Calculations on aluminum replacing silicon (Al_Si) in hexagonal Cr₃Nb₂Si (#194) (on 1 of 6 sublattice sites) with r2SCAN+rVV10 yield a density of states within about 0.4 eV of the Fermi energy of 0.526 states/eV per atom.

With HSE06, we obtain for orthorhombic MoVC (#29) a density of states within about 0.4 eV of the Fermi energy of 0.423 states/eV per atom.